Simulation summary

When the (100) face of FeB-type hafnium monosilicide in Pnma (d_slab = 10.2 Å) is calculated with DFT (LDA) (remark: doubtful: it includes the strain energy of another functional's geometry), the surface energy γ is 2.9 J m-2.

We ran PET-OMat-S (machine-learned potential) on the (10-10) face of Pd5Ni in P-3m1 (d_slab = 9.6 Å) and found that its surface energy γ is 1.5 J m-2.

We ran DFT (LDA) on the (010) face of tin(II) sulfide in Pnma (d_slab = 6.0 Å) and found that its surface energy γ is 0.6 J m-2.

We ran DFT-r2SCAN on the (001) face of B33 ZrNi (d_slab = 8.1 Å) (remark: doubtful: it includes the strain energy of another functional's geometry) and found that its surface energy γ is 2.0 J m-2.

We ran DFT-PBEsol on the (11-20) face of YScInN3 in P3m1 (d_slab = 6.6 Å) and found that its surface energy γ is 2.0 J m-2.

We ran DFT-PBEsol on the (010) face of AgInSn in Cm (d_slab = 4.3 Å) (remark: doubtful: it includes the strain energy of another functional's geometry) and found that its surface energy γ is 0.7 J m-2.

We ran DFT-r2SCAN on the (110) face of cubic SbNa3 in Fm-3m (d_slab = 10.7 Å) and found that its surface energy γ is 0.4 J m-2.

We ran DFT-PBE on the (110) face of mercuric telluride in F-43m (d_slab = 11.8 Å) and found that its surface energy γ is 0.1 J m-2.

We ran DFT-PBEsol on the (010) face of AuCuSn2 in Imm2 (d_slab = 15.7 Å) and found that its surface energy γ is 1.2 J m-2.

When the (010) face of CoPtNi in Imm2 (d_slab = 7.3 Å) is calculated with PET-OMat-S (machine-learned potential), the surface energy γ is 2.3 J m-2.

When the (10-10) surface of Al5InSb6 in P31m (6.5 Å film) is calculated with DFT-r2SCAN (remark: doubtful: it includes the strain energy of another functional's geometry), the surface energy γ is 0.6 J m-2.

We ran revPBE on the (010) face of GeSi2N4 in P21/m (d_slab = 4.4 Å) (remark: doubtful: it includes the strain energy of another functional's geometry) and found that its surface energy γ is 2.3 J m-2.

When the (0001) face of alpha-quartz silicon dioxide in P3221 (d_slab = 9.1 Å) is calculated with PBEsol+D3(BJ) (remark: doubtful: it includes the strain energy of another functional's geometry), the surface energy γ is 2.4 J m-2. Experiment gives SiO2 (quartz, P3121) a mean surface energy of 0.78 J/m² (powder).

When the (0001) surface of SnO2 in P3121 (12.8 Å film) is calculated with SevenNet-0 (machine-learned potential), the surface energy γ is 0.3 J m-2.

We ran SevenNet-l3i5 (machine-learned potential) on the (10-10) face of GaAl5N6 in P31m (d_slab = 14.1 Å) and found that its surface energy γ is 2.2 J m-2.

When the (11-20) face of GeSiC in P3m1 (d_slab = 5.0 Å) is calculated with DFT-PBE, the surface energy γ is 0.8 J m-2.

When the (11-20) face of Li2BiNbO6 in R-3 (d_slab = 7.9 Å) is calculated with DFT-PBE, the surface energy γ is 0.9 J m-2.

When the (110) surface of CsCl-type LiAg in Pm-3m (11.2 Å film) is calculated with DFT-PBE, the surface energy γ is 0.6 J m-2.

We ran revPBE on the (100) face of RuIr in C2/m (d_slab = 17.5 Å) (remark: doubtful: it includes the strain energy of another functional's geometry) and found that its surface energy γ is 2.3 J m-2.

When the (111) face of antifluorite lithia (d_slab = 21.4 Å) is calculated with DFT-PBE, the surface energy γ is 0.5 J m-2.

We ran WC on the (001) face of rocksalt titanium mononitride (d_slab = 8.4 Å) (remark: doubtful: it includes the strain energy of another functional's geometry) and found that its surface energy γ is 1.5 J m-2.

When the (100) surface of Sr2HfZrO6 in I4/m (11.5 Å film) is calculated with MACE-MPA-0+D3(BJ) (machine-learned potential), the surface energy γ is 1.4 J m-2.

When the (11-20) face of Li2ZnSi3 in P3m1 (d_slab = 6.1 Å) is calculated with MACE-MPA-0 (machine-learned potential), the surface energy γ is 0.7 J m-2.

We ran DFT (LDA) on the (100) face of CaZn2Ge2 in P4/nmm (d_slab = 4.2 Å) (remark: doubtful: it includes the strain energy of another functional's geometry) and found that its surface energy γ is 0.9 J m-2.